DFT results

| compound | symmetry | theory | result |
|---|---|---|---|
| LiFe₅O₈ (lithium ferrite) | #212 | r2SCAN+U | nearest neighbours (Fe–O) 1.88 Å; nearest neighbours (Li–O) 2.11 Å |
| KNa₂InCl₄ | #10 | r2SCAN+rVV10 | nearest neighbours (Na–Cl) 2.81 Å; nearest neighbours (K–Cl) 3.10 Å; nearest neighbours (In–Cl) 3.11 Å |